| Formula | System | Functional | Remark | Result |
|---|---|---|---|---|
| Si(001)-(2×1):H at an in-plane strain of +1.5% | reaction PH3(g) + H* → PH2* + H2(g) (exchange with a surface group; the two bonds swap partners) at a surface Si atom, 2.44 nm² cell | transition-state theory on rev-vdW-DF2//r2SCAN+rVV10 | not checked against measurements | log10 of the rate of crossing the barrier in s⁻¹ (from the gas at 1 Torr, per free site, 400 °C) -10.8; log10 of the rate of crossing the barrier in s⁻¹ (from the gas at 1 Torr, per free site, 600 °C) -7.6; log10 of the rate of crossing the barrier in s⁻¹ (from the gas at 1 Torr, per free site, 800 °C) -5.5; log10 of the rate of crossing the barrier in s⁻¹ (from the gas at 1 Torr, per free site, 1000 °C) -4.1; log10 of the rate constant of crossing the barrier in s⁻¹ (from the adsorbed state, 400 °C) -2.7 |
| bare α-quartz SiO2(0001), closed by siloxane bridges | reaction HfCl4 → HfCl3* + Cl* (dissociative adsorption), 1.44 nm² cell | transition-state theory on rev-vdW-DF2//r2SCAN+rVV10 | r2SCAN+rVV10 missed its lab check on barriers; a lower path may exist; may be largely strain; the saddle may be that of another motion | log10 of the rate of crossing the barrier in s⁻¹ (from the gas at 1 Torr, per free site, 100 °C) -48.8; log10 of the rate of crossing the barrier in s⁻¹ (from the gas at 1 Torr, per free site, 200 °C) -38.3; log10 of the rate of crossing the barrier in s⁻¹ (from the gas at 1 Torr, per free site, 300 °C) -31.5; log10 of the rate of crossing the barrier in s⁻¹ (from the gas at 1 Torr, per free site, 400 °C) -26.7; log10 of the rate constant of crossing the barrier in s⁻¹ (from the adsorbed state, 100 °C) -41.0; log10 of the rate constant of crossing the barrier in s⁻¹ (from the adsorbed state, 200 °C) -29.8 |